First-principles data

Compound & Space group & Case & Method & Result \\
\hline
HfZr3S6 & C2/m & - & PBEsol & electronic DOS in a window of about ±0.4 eV centered on the Fermi energy 0.382 states/eV per atom \\
IrLi$_{6}$KO$_{6}$ & R$\bar{3}$m, no. 166 & neutral O self-interstitial, 28-atom supercell & r2SCAN & electronic DOS in a window of about ±0.4 eV centered on the Fermi energy 0.172 states/eV per atom; spin polarization near E$_{F}$ -93.64 %; net spin magnetization integrated over the cell 4 Bohr magnetons; maximum site-projected spin moment 1.080 Bohr magnetons \\
Ir$_{3}$Ru$_{2}$NiBa$_{3}$Sb$_{4}$As$_{2}$ & C2, no. 5 & - & HSE06 & electronic DOS in a window of about ±0.4 eV centered on the Fermi energy 0.445 states/eV per atom \\
AgPd$_{4}$Sc$_{3}$ & R$\bar{3}$m, no. 166 & W-for-Sc substitution (8-fold site), site fraction 1/12 & HSE06 & electronic DOS in a window of about ±0.4 eV centered on the Fermi energy 0.458 states/eV per atom \\